{"formula": "β-PbO", "sg": "Pbcm", "case": "Pb migration by the vacancy mechanism, charge: 2, path: the easiest", "xc": "r2SCAN+rVV10 on a learned potential's paths", "migration energy ΔEm [eV]": 0.46}
{"formula": "monoclinic hafnium oxide", "case": "migration of the Ti(Hf)–V(Hf) pair, q=-4", "xc": "HSE06", "remark": "this method missed its lab check", "[0 0 1] migration barrier [eV]": 2.41}
{"formula": "diamond-cubic germanium", "case": "Cl interstitial migration, q=+1", "xc": "r²SCAN", "remark": "not checked against measurements", "Em (3D) [eV]": 1.77}
{"formula": "Si", "case": "Sn migration by the vacancy mechanism, diamond-cubic, on Si's site, paired with a vacancy of Si, charge 0", "xc": "r²SCAN", "remark": "In r2SCAN, at the lowest form, the triplet lies only +0.04 eV from the closed shell before it relaxes, and it has a path only in the smaller cell; this method missed its lab check", "Em (3D) [eV]": 1.58}
{"formula": "MgIrGa2", "sg": "P21/c", "case": "Mg interstitial migration, path: the easiest", "xc": "r2SCAN on a learned potential's paths", "migration energy ΔEm [eV]": 0.50}
{"formula": "HgCdTe2", "sg": "P-4m2", "case": "Cd migration by the vacancy mechanism, charge: 2, path: the easiest", "xc": "r2SCAN+rVV10 on a learned potential's paths", "migration energy ΔEm [eV]": 0.99}
{"formula": "ZnTe", "case": "P migration by the interstitial mechanism, zinc-blende, charge +1", "xc": "HSE06", "remark": "this method missed its lab check", "Em (3D) [eV]": 0.87}
{"formula": "wurtzite aluminum nitride", "case": "Mn interstitial migration, q=+2, unpaired electrons: 5", "xc": "CCSD(T) embedded in RPA+", "remark": "r2SCAN's value in the smaller cell, where this and the later corrections are taken, differs from the larger cell's by 0.20 eV; The program warned of embedding_open_shell_cut; this method missed its lab check", "activation energy for migration in the (0 0 1) plane [eV]": 1.37}
{"formula": "δ-AuSn", "sg": "P63/mmc", "case": "Au interstitial migration, path: the easiest", "xc": "r2SCAN on a learned potential's paths", "migration energy ΔEm [eV]": 0.40}
{"formula": "β-gallium oxide", "case": "Co interstitial migration, q=+3", "xc": "HSE06", "remark": "r2SCAN's barrier changed by -0.31 eV from the smaller supercell to the larger, so it may not be converged in the cell's size; At the highest saddle the closed shell isn't the lowest electronic state; If the spin changes on the way, to 4 unpaired electrons, the barrier in r2SCAN in the smaller cell could be as low as 1.05 eV; In r2SCAN, in the smaller cell, this record's own spin lies at only 0.96 eV at the highest saddle of the path with 4 unpaired electrons; If the spin changes on the way, to 2 unpaired electrons, the barrier in r2SCAN could be as low as 0.83 eV; If the spin changes on the way, to 2 unpaired electrons, the barrier in HSE06 could be as low as 0.78 eV; In r2SCAN, in the smaller cell, this record's own spin lies at only 0.80 eV at the highest saddle of the path with 2 unpaired electrons; r2SCAN's value in the smaller cell, where this and the later corrections are taken, differs from the larger cell's by 0.31 eV; this method missed its lab check", "[0 1 0] migration barrier [eV]": 1.86}
{"formula": "zinc-blende cadmium telluride", "case": "Sb interstitial migration, q=+3", "xc": "RPA+ on r2SCAN's orbitals", "remark": "this method missed its lab check", "Em (3D) [eV]": 0.53}
{"formula": "zinc-blende boron nitride", "case": "O interstitial migration, q=0", "xc": "CCSD(T) embedded in RPA+", "remark": "this method missed its lab check", "Em (3D) [eV]": 2.30}